First-principles data

[DFT (PBE)] Zr₂Pt₂SiGe₃ [Pmm2] (remark: doubtful: it includes the strain energy of another functional's geometry): formation energy = -0.57 eV per atom